| formula | system | functional | remark | result |
|---|---|---|---|---|
| the reaction C2H4* → CH2CH* + H* on Mo(111) | - | harmonic transition-state theory on r2SCAN+rVV10//rev-vdW-DF2 | the same calculation in rev-vdW-DF2 missed its lab check on barriers | log10 of the rate constant of the forward reaction in s⁻¹ at 200 °C 6.2; log10 of the rate constant of the forward reaction in s⁻¹ at 300 °C 7.4; log10 of the rate constant of the forward reaction in s⁻¹ at 400 °C 8.2; log10 k_b (s⁻¹ per site, unit coverages) at 300 °C 5.3; log10 γ at 300 °C, γ = reaction probability per gas-surface collision 0.0 |
| reaction Ru(acac)3* → Ru(CH3C(O)CHC(CH2)O)(acac)2* + H* on Ru(0001) precovered with 5.0 O per nm² | 1.59 nm² cell, acac: acetylacetonate | harmonic transition-state theory on optB88-vdW//rev-vdW-DF2 | the same calculation in rev-vdW-DF2 missed its lab check on clean surfaces' barriers; may be too fast, as any rise to the separated fragments isn't counted | log10 of the rate constant of the forward reaction in s⁻¹ at 200 °C 11.4; log10 of the rate constant of the forward reaction in s⁻¹ at 300 °C 11.6; log10 of the rate constant of the forward reaction in s⁻¹ at 400 °C 11.8 |
| reaction Rh(hfac)(CO)2* + O* → Rh(CO)2* + CF3C(O)2CHC(CF3)O* on Rh(111) | hfac: hexafluoroacetylacetonate | harmonic transition-state theory on r2SCAN+rVV10//rev-vdW-DF2 | the same calculation in rev-vdW-DF2 missed its lab check on barriers; the saddle is only one stage's, and another may be higher; DFT didn't follow the whole path; the slab's lower magnetic state isn't used | log₁₀(k_1/s⁻¹), forward step, per site with θ = 1 for each adsorbed reactant, T = 200 °C -1.7; log₁₀(k_1/s⁻¹), forward step, per site with θ = 1 for each adsorbed reactant, T = 300 °C 0.8; log₁₀(k_1/s⁻¹), forward step, per site with θ = 1 for each adsorbed reactant, T = 400 °C 2.5; log10 k_b (s⁻¹ per site, unit coverages) at 300 °C 9.6 |